DFT results

Q: What does hybrid DFT (HSE06) give for B on Si's site with added H near the interface of SiO2 on Si(001) (model 2) (0.6 Å into the amorphous SiO2 from interface 1) (remark: one site in one model)?
A: The net spin magnetic moment in charge state 0 is 0.00 μ_B.